MnCo3Ni4Si4 [P6_3/mmc] | r2SCAN meta-GGA | E_form: -0.37 eV atom⁻¹
NiZn2Al [P4mm] | r2SCAN meta-GGA | mean atomic volume: 13.1 Å³ per atom